Simulation summary

At the rVV10 level, WMoS4 (Cm) shows an average volume per atom of 18.5 Å3/atom.
According to SCAN+rVV10, SnZrS2Te2 (No. 8) has a mean density of states in a window of roughly ±0.2 eV centred on E_F of 0.190 states/eV per atom.